[GAM] Fe6CrMo2Mn3 in Immm (remark: doubtful: it includes the strain energy of another functional's geometry): energy of mixing ΔE_mix (reference states: Fe2CrMn and Fe2MoMn, both in space group Fm-3m) = 2.554 meV atom⁻¹